Computed values

With HSE06, we obtain for orthorhombic Cs₂GeSb₂ in Ibam a computed minimum direct band gap of 1.30 eV and a computed electronic band gap Eg with SOC included of 1.05 eV. Calculations on Na2Si4O9 in P-1 with HSE06 yield a computed minimum direct band gap of 6.37 eV.